First-principles data

a HfZr2P(211) slab (space group P4_2/n) was studied in r²SCAN, where its surface energy γ equals 1.90 J/m^2.